We ran r2SCAN meta-GGA on HgMg₃O₄ (P4̄m2, #115) (remark: doubtful) and found that its reciprocal of the direction-averaged inverse hole effective mass is 1.414 mₑ.
We ran MACE-MPA-0 (machine-learned potential) on Au₈MnTi₃ (Immm, #71) and found that its volume is 17 Å³/atom.
When InSe₄Ta (P2/c, #13) (+2% strain along the [100] axis, no transverse cell relaxation) is calculated with HISS+SOC (remark: doubtful), the computed energy gap is 0.5 eV.
We ran DFT-LDA on MnCo2Ga3 (P4/mmm) (-3.6% biaxial strain in the (110) plane) and found that its total magnetic moment per atom is 0.4 μB/atom.
When MgPb₄Se₄Te (I4/m, #87) is calculated with DFT (PBEsol), the reciprocal of the direction-averaged inverse hole effective mass is 0.260 mₑ, the modulus of rigidity (Hill average) is 25.79 GPa, the aggregate Young's modulus Y (VRH) is 65.83 GPa, the single-crystal elastic constant C11 is 106.9 GPa and the single-crystal elastic constant C12 is 26.13 GPa.
We ran DFT (PBEsol) on CuRh₂Si (Fm3̄m, #225) and found that its E_form is -0.6 eV/atom.
When TiSiO₄ (titanium orthosilicate) (F4̄3m, #216) is calculated with r2SCAN meta-GGA (remark: without LO-TO splitting), the highest-frequency Γ mode without LO–TO splitting is 1095 cm-1.
When Al₂Te₅ (I4/m, #87) is calculated with PBEsol+D3(BJ)-ATM, the ε∞ (isotropic average) is 16.38 and the direction-averaged n(0) is 4.047.
When AgBPd₂ (R3m, #160) is calculated with PET-OMat-S (machine-learned potential), the E_form is -0.1 eV/atom.
We ran rMS-RPBEl on Br₆NaRh (R3̄, #148) and found that its DOS within ~0.2 eV of EF is 1.240 states/eV per atom.
We ran HSE06 hybrid DFT on La₂O₆PbSn (R3̄, #148) and found that its computed smallest direct gap is 4.011 eV.
We ran OFR2 on HgTl2SnI4 (C2/m) and found that its volume is 37 Å³/atom.
We ran HSE06+D3 on AuS (C2/m) (-2.25% biaxial strain in the (100) plane, other dimensions held) and found that its computed smallest direct gap is 2.200 eV, its strain-induced change in total energy is 7.943 meV/atom and its mean in-plane stress (negative in compression) is -2.518 GPa.
When Zr2OS (P63/mmc) is calculated with DFT (PBEsol) (remark: without LO-TO splitting), the highest-frequency Γ mode without LO–TO splitting is 403 cm-1.
When GeSi₂VZr₂ (Cmmm, #65) is calculated with r²SCAN+rVV10, the volume is 16 Å³/atom.
We ran PET-MAD-S 1.6 (machine-learned potential) on SrRh2Sn2 (Fmmm) and found that its volume is 23 Å³/atom.
When CNiV (P6̄2m, #189) is calculated with SevenNet-l3i5 (machine-learned potential) (remark: doubtful: it relaxed to a cell whose proportions differ from the given one's by over 8%), the volume is 9 Å³/atom.
We ran MACE-MPA-0 (machine-learned potential) on MnSbSnSr (Cmcm, #63) (remark: doubtful: it relaxed to a cell whose proportions differ from the given one's by over 8%) and found that its E_form is -0.4 eV/atom.
We ran HSE06 hybrid DFT on AgAsCu₂Te₄ (I4̄2m, #121) (remark: without LO-TO splitting) and found that its highest-frequency Γ mode without LO–TO splitting is 224 cm-1.
When B2PSb (R3m) (+4.5% biaxial strain in the (0001) plane) is calculated with PBEsol+D3(BJ), the computed energy gap is 0.6 eV.
When B₆MgSc₂ (P6/mmm, #191) is calculated with MS-B86bl, the E_form is -0.6 eV/atom.
When AgBi₂Pt (P3̄m1, #164) is calculated with DFT (PBEsol), the volume is 24 Å³/atom.
We ran DFT (PBEsol) on Li5NCl2 (Immm) (on the lattice of Li5NBr2) and found that its nearest-neighbor distance averaged over all atoms is 2.112 Å and its mean distance d_avg of the 6 nearest atoms from the Cl site is 2.638 Å.
When AlMgPt₂Sr (I4̄m2, #119) is calculated with DFT (PBEsol) (remark: without LO-TO splitting), the highest-frequency Γ mode without LO–TO splitting is 313 cm-1.